Fe6AlSi5 (Immm), (001) surface, 17.5 Å film by DFT-LDA (remark: doubtful: it includes the strain energy of another functional's geometry) → surface formation energy 2.66 J/m^2